First-principles data

Calculations on ordered Hg0.2Zn0.8S0.6Se0.4(100) (space group Imm2) (7.9 Å film) with HSE06 hybrid DFT yield a CBM depth below vacuum of 3.8 eV. Calculations on Sr2AsI(11-20) (space group R-3m) (13.7 Å film) with EV93 yield a CBM depth below vacuum of 2.0 eV. With r2SCAN meta-GGA, we obtain for PbBiO2F(100) (space group P21/m) (12.3 Å film) a CBM depth below vacuum of 2.4 eV. With HSE06 hybrid DFT, we obtain for Cs2BaCd2O4(010) (space group C2/m) (5.9 Å film) a CBM depth below vacuum of 1.5 eV.